Calculated properties

HSE06 run on eta-AuSn4 [Ccce], +1.6% (010) biaxial strain finished: mean density of states in a window of roughly ±0.2 eV centred on E_F = 0.397 states/eV per atom, strain energy per atom = 2.816 meV/atom, average in-plane stress (tensile positive) = 1.195 GPa
r2SCAN+D3(BJ) run on TiMoS4 [R3m], ε_[1-100] = -0.8%, uniaxial finished: mean density of states in a window of roughly ±0.2 eV centred on E_F = 0.272 states/eV per atom, strain energy per atom = 0.619 meV/atom, stress along the uniaxial loading direction (positive for tension) = -1.401 GPa
WC run on Cu3Te2 [P4mm] finished: mean density of states in a window of roughly ±0.2 eV centred on E_F = 0.409 states/eV per atom
LAK run on TiPdZn2 [F-43m] finished: mean density of states in a window of roughly ±0.2 eV centred on E_F = 0.479 states/eV per atom, average electron speed at the Fermi level = 3.360 10⁵ m/s
vdW-DF-cx run on ScRhNiZn [F-43m] finished: mean density of states in a window of roughly ±0.2 eV centred on E_F = 0.540 states/eV per atom, average electron speed at the Fermi level = 3.460 10⁵ m/s
r2SCAN run on MgLaScCd [F-43m], ε_[100] = +1%, uniaxial finished: mean density of states in a window of roughly ±0.2 eV centred on E_F = 1.120 states/eV per atom, average electron speed at the Fermi level = 2.611 10⁵ m/s, strain energy per atom = 0.455 meV/atom, stress along the uniaxial loading direction (positive for tension) = 0.584 GPa
HSE06 run on titanium nitride [Pm-3m] finished: mean density of states in a window of roughly ±0.2 eV centred on E_F = 0.308 states/eV per atom, spin polarisation near the Fermi level = -21.97 %, highest spin moment of any atom = 0.408 Bohr magnetons
PBEsol run on BaPt2Cu3 [P6/mmm] finished: mean density of states in a window of roughly ±0.2 eV centred on E_F = 0.336 states/eV per atom, Voigt–Reuss–Hill shear modulus = 46.22 GPa, isotropic Young's modulus in the Voigt–Reuss–Hill (VRH) scheme = 122.6 GPa, elastic constant C11 = 150.2 GPa, elastic constant C12 = 81.47 GPa, elastic constant C13 = 99.30 GPa
r2SCAN run on Ti2Cr [Cmcm], ε_[010] = -1.2%, uniaxial finished: mean density of states in a window of roughly ±0.2 eV centred on E_F = 1.271 states/eV per atom, strain energy per atom = 0.763 meV/atom, stress along the uniaxial loading direction (positive for tension) = -1.573 GPa
WC run on Cu5Bi [C2/m] finished: mean density of states in a window of roughly ±0.2 eV centred on E_F = 0.292 states/eV per atom
TM run on YLaAl2Si2 [P-3m1] finished: mean density of states in a window of roughly ±0.2 eV centred on E_F = 0.246 states/eV per atom
r2SCAN+SOC run on W5Nb3 [P-4m2], constrained to the W5Mo3 lattice (remark: doubtful) finished: mean density of states in a window of roughly ±0.2 eV centred on E_F = 0.744 states/eV per atom
LDA run on palladium trifluoride [R-3c] finished: mean density of states in a window of roughly ±0.2 eV centred on E_F = 0.729 states/eV per atom
r2SCAN run on HfPdNi2Ge2 [P4mm], +1% (001) biaxial strain finished: mean density of states in a window of roughly ±0.2 eV centred on E_F = 0.928 states/eV per atom, directionally averaged bare plasma frequency = 3.692 eV, basal-plane Drude plasma energy ħω_p = 4.032 eV, ρ × λ (directional average) = 11.05 10⁻¹⁶ Ω m², ab-plane ρ × λ = 9.591 10⁻¹⁶ Ω m², ρλ along the c-axis = 15.91 10⁻¹⁶ Ω m²
PBEsol run on Zr2TiNb6 [Fmmm] finished: mean density of states in a window of roughly ±0.2 eV centred on E_F = 1.586 states/eV per atom
optB88-vdW run on CdSn4Te5 [I4/mmm] finished: mean density of states in a window of roughly ±0.2 eV centred on E_F = 0.129 states/eV per atom
PBEsol run on MgScPtCu [F-43m] finished: mean density of states in a window of roughly ±0.2 eV centred on E_F = 0.581 states/eV per atom, average electron speed at the Fermi level = 6.004 10⁵ m/s, Voigt–Reuss–Hill shear modulus = 41.46 GPa, isotropic Young's modulus in the Voigt–Reuss–Hill (VRH) scheme = 111.1 GPa, elastic constant C11 = 145.5 GPa, elastic constant C12 = 100.8 GPa
WC run on NiCu2 [P-3m1], +2.25% uniaxial strain along [11-20], other dimensions held finished: mean density of states in a window of roughly ±0.2 eV centred on E_F = 0.613 states/eV per atom, average electron speed at the Fermi level = 4.642 10⁵ m/s
r2SCAN run on GeMo2SiSb2 [P-4m2] finished: mean density of states in a window of roughly ±0.2 eV centred on E_F = 0.665 states/eV per atom, directionally averaged bare plasma frequency = 3.112 eV, basal-plane Drude plasma energy ħω_p = 3.427 eV, ω_p ∥ c = 2.358 eV, ρ × λ (directional average) = 16.86 10⁻¹⁶ Ω m², ab-plane ρ × λ = 13.80 10⁻¹⁶ Ω m²
LDA run on PtPdSi [F-43m] finished: mean density of states in a window of roughly ±0.2 eV centred on E_F = 0.461 states/eV per atom, average electron speed at the Fermi level = 6.295 10⁵ m/s
HSEsol run on tetragonal iron disilicide, ε_[001] = -2%, uniaxial finished: mean density of states in a window of roughly ±0.2 eV centred on E_F = 0.313 states/eV per atom, average electron speed at the Fermi level = 3.161 10⁵ m/s, strain energy per atom = 7.436 meV/atom, stress along the uniaxial loading direction (positive for tension) = -10.44 GPa
PBEsol run on Zr5Ni3 [P4/mmm] finished: mean density of states in a window of roughly ±0.2 eV centred on E_F = 1.061 states/eV per atom, Voigt–Reuss–Hill shear modulus = 40.44 GPa, isotropic Young's modulus in the Voigt–Reuss–Hill (VRH) scheme = 109.9 GPa, elastic constant C11 = 195.3 GPa, elastic constant C12 = 84.64 GPa, elastic constant C13 = 109.5 GPa
r2SCAN run on YGa2Ge2 [P-3m1] finished: mean density of states in a window of roughly ±0.2 eV centred on E_F = 0.272 states/eV per atom, directionally averaged bare plasma frequency = 4.863 eV, basal-plane Drude plasma energy ħω_p = 5.505 eV, ω_p ∥ c = 3.213 eV, ρ × λ (directional average) = 19.19 10⁻¹⁶ Ω m², ab-plane ρ × λ = 15.50 10⁻¹⁶ Ω m²
r2SCAN run on Zn4SSe2Te [Cmmm] finished: mean density of states in a window of roughly ±0.2 eV centred on E_F = 0.178 states/eV per atom, Voigt–Reuss–Hill shear modulus = 37.79 GPa, isotropic Young's modulus in the Voigt–Reuss–Hill (VRH) scheme = 97.58 GPa, Poisson's ratio (Hill) = 0.291, polycrystalline longitudinal sound velocity = 4.536 km/s, S-wave velocity of the polycrystalline material = 2.462 km/s